Computed values

| Formula | Symmetry | Case | Theory | Result |
|---|---|---|---|---|
| S₂SeSn₄Te | Pm, no. 6 | (100) in-plane biaxial strain of +1% | rev-vdW-DF2 | lattice parameter a 4.546 Å; b 4.202 Å; c lattice constant 11.72 Å; D_calc 5.531 g/cm³; average nearest-neighbor distance 2.716 Å; minimum distance from S to its nearest neighbors 2.618 Å |
| Pt4AgCuIn2 | P4/mmm | -3% uniaxial strain along [110] | DFT (LDA) | lattice parameter a 3.973 Å; c lattice constant 7.744 Å; D_calc 16.06 g/cm³; average nearest-neighbor distance 2.736 Å; minimum distance from Pt to its nearest neighbors 2.726 Å; longest Pt–neighbour distance in the first coordination sphere 2.853 Å |